First-principles data

| compound | symmetry | case | functional | calculated VBM–CBM gap [eV] |
|---|---|---|---|---|
| ZnMg3O4 | Pmmm | - | PBE+D3 | 3.0 |
| SnHfO4 | I4_1/a | at 4 GPa | HSE06@PBE | 5.0 |